DFT results

Q: What does HSE06 give for In2K6NHS5 (space group P1, No. 1)?
A: The calculated E_gap is 3.32 eV.

Task: estimate the r2SCAN+rVV10 result for BeRb2Se2 (space group Ibam, No. 72).
Answer: calculated E_gap 3.00 eV

Q: What does HSE06+D3 give for Rb11SbTe4 (space group I4/m, No. 87)?
A: The calculated E_gap is 1.37 eV.

Q: What does r2SCAN give for Pt2ZrIn (space group P63/mmc)?
A: The calculated E_gap is 0.00 eV.

Task: estimate the HSE06 result for V7TaLu3SiO24 (space group P1, No. 1).
Answer: calculated E_gap 2.52 eV

Task: estimate the HSE06 result for Lu3ScO6 (space group R-3).
Answer: calculated E_gap 6.11 eV

Task: estimate the HSE06 result for AlIn2Mg4CuAgLiS10 (space group P2_1, No. 4).
Answer: calculated E_gap 2.53 eV

Q: What does evGW0 give for ordered GaSb0.2As0.8 (space group I-4, No. 82)?
A: The calculated E_gap is 1.40 eV.